First-principles data

DFT-PBEsol predicts that BrCoO6Rb (space group P312, trigonal) (in the RbCoO6I lattice) has a largest spin moment on one atom of 0.667 μB.